Calculated properties

Task: estimate the DFT-r2SCAN result for the (0001) surface of Hg3Sr in P6_3/mmc (Hg3Sr termination above Hg3Sr).
Answer: tensile surface stress averaged over directions 1.1 N/m

Task: estimate the DFT-r2SCAN result for the (100) surface of Sc3C4 in P4/mnc (C (out of ScC3) termination above 2 Sc, ScC2 (out of ScC3) and 2 C).
Answer: work function 2.6 eV

Q: What does r2SCAN with HSE06 band edges give for Li on Zn's site in ZnBe3Se4 in P-43m (remark: further charges may be stable)?
A: The transition level above valence band (0/-1) is 0.20 eV and the transition level below conduction band (0/-1) is 3.35 eV.

Task: estimate the r2SCAN with HSE06 band edges result for a magnesium monovacancy in MgSrSbF in P4/nmm (remark: further charges may be stable).
Answer: transition level above valence band (+2/0) 0.16 eV, transition level below conduction band (+2/0) 1.53 eV, transition level above valence band (0/-2) 0.33 eV and transition level below conduction band (0/-2) 1.35 eV